First-principles data

Ta2Co2AlSb in I-42d
functional: PBEsol
remark: without LO-TO splitting
highest phonon wavenumber at q = 0 (without LO–TO splitting): 353 cm-1

La$_3$CSb in P6$_3$/mmc
functional: PET-MAD-S 1.6 (machine-learned potential)
remark: without LO-TO splitting
highest phonon wavenumber at q = 0 (without LO–TO splitting): 519 cm-1